Computed values

DD-PBE0 on HSE06 geometries predicts that a Ni dopant on a La site (Ni_La) in hexagonal La2O3 (P-3m1) (charge -1, spin 1, about C3v symmetry, nucleus: O with 1 Ni at 2.03 Å and 3 La at 2.41 to 2.48 Å, 2.03 Å from the atom with the most spin, mean of 3 alike) has an isotropic hyperfine interaction with the oxygen-17 nucleus of -8.67 MHz, a ¹⁷O anisotropic hfi parameter (A∥ − a)/2 of -2.36 MHz, an oxygen-17 quadrupole coupling constant (QCC) of -2.53 MHz and a Voronoi spin population of the atom of 0.044 electrons.

PBEsol on HSE06 geometries predicts that a Sn dopant on a Si site complexed with a Hf dopant on a Si site (Sn_Si–Hf_Si) in alpha-quartz SiO2 (charge -1, spin 1/2, about C1 symmetry, nucleus: O with 1 Si at 1.59 Å and 1 Sn at 1.99 Å, 1.99 Å from the atom with the most spin) (remark: a lower, rearranged state exists) has an isotropic hyperfine interaction with the oxygen-17 nucleus of -51.3 MHz, a ¹⁷O anisotropic hfi parameter (A∥ − a)/2 of -9.77 MHz, an oxygen-17 quadrupole coupling constant (QCC) of -4.03 MHz and a Voronoi spin population of the atom of 0.066 electrons.